{"compound": "C16H14O4S2", "space_group": "P-1", "method": "r2SCAN+rVV10", "computed direct gap Eg^dir [eV]": 3.13}
{"compound": "Sr2CoNpO6", "space_group": "P2_1/c", "method": "r2SCAN+U", "E above hull [meV/atom]": 0.0, "density [g/cm3]": 6.92}
{"compound": "Bi3S4", "space_group": "R-3m", "method": "r2SCAN+rVV10", "unscreened free-electron (Drude) plasma energy [eV]": 2.91, "minimum unscreened plasma energy over polarizations [eV]": 0.97, "lowest plasmon energy ħω_pl [eV]": 17.27, "solar absorptance of an opaque sample [%]": 56, "visible light transmittance of a 10 nm film [%]": 37, "energy width ΔE of the hyperbolic window [eV]": 0.30}
{"compound": "HfMn2Si2", "space_group": "I4/mmm", "method": "r²SCAN", "electric field gradient (EFG) Vzz at hafnium nuclei [×10²¹ V/m²]": -8.37, "electric field gradient asymmetry η at the hafnium nucleus": 0.00, "Hf quadrupolar coupling magnitude [MHz]": 682, "highest Hf NQR frequency [MHz]": 146, "electric field gradient (EFG) Vzz at manganese nuclei [×10²¹ V/m²]": 3.24, "electric field gradient asymmetry η at the manganese nucleus": 0.00}
{"compound": "ordered K1.5Na0.5BeH4", "space_group": "P-3m1", "method": "r²SCAN", "Be quadrupolar coupling magnitude [MHz]": 0.296, "highest Be NQR frequency [MHz]": 0.148}
{"compound": "Pu5Pt3", "space_group": "P63/mcm", "method": "r²SCAN", "ρλ along the worst axis [×10⁻¹⁶ Ω m²]": 109}
{"compound": "RbNaTiBr6", "space_group": "P312", "method": "r2SCAN+rVV10", "electron effective mass in the ab plane [m₀]": 8.5, "electron m* (∥ c) [m₀]": 12}
{"compound": "PbS2", "space_group": "Pa-3", "method": "r2SCAN+rVV10", "mean atoms-in-molecules (AIM) charge on Pb [e]": 1.07, "mean atoms-in-molecules (AIM) charge on S [e]": -0.53}
{"compound": "CaPd2Sb2", "space_group": "P4/nmm", "method": "r²SCAN", "unscreened free-electron (Drude) plasma energy [eV]": 4.26, "minimum unscreened plasma energy over polarizations [eV]": 3.69, "lowest plasmon energy ħω_pl [eV]": 2.42, "width of the transparent window on the high-energy side of the plasmon [eV]": 0.00, "quasi-static Q_LSPR (−ε1/ε2) at 633 nm": 0.92, "solar absorptance of an opaque sample [%]": 38}
{"compound": "Y3Pt2Si4", "space_group": "C2/m", "method": "r²SCAN", "volume [A^3/atom]": 19.7}
{"compound": "SnV2Br6", "space_group": "C2/m", "method": "HSE06", "computed direct gap Eg^dir [eV]": 3.20, "computed band gap with SOC [eV]": 2.99}
{"compound": "Y3RhIr2Zn2In", "space_group": "Amm2", "method": "r²SCAN", "interband contribution to ε2 at 3 eV": 15, "interband contribution to ε2 at 5 eV": 7.2}
{"compound": "CaPb2Cl6", "space_group": "P4_2/mnm", "method": "r2SCAN+rVV10", "computed Eg^dir (with SOC) [eV]": 3.40}
{"compound": "SrNb2F11", "space_group": "Ibam", "method": "r²SCAN", "μ_Nb [μB]": 0.24}
{"compound": "Cd2OS", "space_group": "Cmc2_1", "method": "HSE06", "computed direct gap Eg^dir [eV]": 1.15, "computed band gap with SOC [eV]": 1.06}
{"compound": "Sr3TeO6", "space_group": "P21/c", "method": "r²SCAN", "elastic stiffness C11 [GPa]": 178, "elastic stiffness C12 [GPa]": 97.4, "elastic stiffness C13 [GPa]": 67.4, "elastic stiffness C22 [GPa]": 182, "elastic stiffness C23 [GPa]": 61.1, "elastic stiffness C33 [GPa]": 201}
{"compound": "TlGaTeO6", "space_group": "P-31c", "method": "r²SCAN", "energy spacing of the two uppermost valence bands [eV]": 0.00}
{"compound": "BaVSbO6", "space_group": "P-31c", "method": "r²SCAN", "computed Eg^dir (with SOC) [eV]": 1.99}
{"compound": "ScIrSn", "space_group": "P6_3/mmc", "system": "recoil-free γ-ray resonance absorption by tin-119", "method": "r²SCAN", "chemical isomer shift of tin relative to SnO2 or CaSnO3 [mm/s]": 1.51, "Sn Mössbauer ΔEQ [mm/s]": -2.20, "electric field gradient (EFG) Vzz at tin nuclei [×10²¹ V/m²]": 26.6, "electric field gradient asymmetry η at the tin nucleus": 0.00}
{"compound": "BaInGe2", "space_group": "Pnma", "method": "r²SCAN", "Ba 5d partial density of states at the Fermi level per eV per Ba atom": 0.45, "In 5s partial density of states at the Fermi level per eV per In atom": 0.082, "In 5p partial density of states at the Fermi level per eV per In atom": 0.25, "Ge 4s partial density of states at the Fermi level per eV per Ge atom": 0.023, "Ge 4p partial density of states at the Fermi level per eV per Ge atom": 0.39}
{"compound": "orthorhombic I", "space_group": "Cmce", "method": "r2SCAN+rVV10", "electron effective mass m* [m₀]": 1.60}
{"compound": "Sc2MgInC", "space_group": "P4/mmm", "method": "r²SCAN", "Mg quadrupolar coupling magnitude [MHz]": 15.1, "highest Mg NQR frequency [MHz]": 4.54, "electric field gradient (EFG) Vzz at indium nuclei [×10²¹ V/m²]": -8.83, "electric field gradient asymmetry η at the indium nucleus": 0.00, "In quadrupolar coupling magnitude [MHz]": 165, "highest In NQR frequency [MHz]": 27.5}
{"compound": "Tl2SeBr2Cl4", "space_group": "I4/m", "method": "r2SCAN+rVV10", "shear modulus G [GPa]": 9.3, "modulus of elasticity [GPa]": 24.6, "Poisson's coefficient ν": 0.32, "density [g/cm3]": 5.30, "bulk modulus B [GPa]": 22.6, "universal elastic anisotropy index": 0.70}
{"compound": "CsAgZnI4", "space_group": "P2_1/m", "method": "r2SCAN+rVV10", "occupation n_5p per Cs atom": 6.0, "centre of gravity of the occupied Cs 5p states with respect to the top of the valence band [eV]": -7.94, "occupation n_4d per Ag atom": 9.9, "centre of gravity of the occupied Ag 4d states with respect to the top of the valence band [eV]": -2.63, "occupation n_3d per Zn atom": 10, "centre of gravity of the occupied Zn 3d states with respect to the top of the valence band [eV]": -6.48}